- HfSiO4 (I41/amd), F on O's site next to a vacancy of O, charge 0, spin 1/2, about Cs symmetry: PBEsol on HSE06 geometries (remark: this charge is never the stable one) net spin on all the F atoms 0.06 electrons, net spin on all the Hf atoms 0.27 electrons, net spin on all the O atoms 0.26 electrons, net spin on all the Si atoms 0.41 electrons
- monoclinic ZrO2 (P21/c), Ge on Zr's site next to interstitial F, charge 0, spin 1/2, about C1 symmetry: DD-PBE0 on HSE06 geometries (remark: a lower, rearranged state exists) net spin on all the F atoms 0.00 electrons, net spin on all the Ge atoms 0.00 electrons, net spin on all the O atoms 1.04 electrons, net spin on all the Zr atoms -0.04 electrons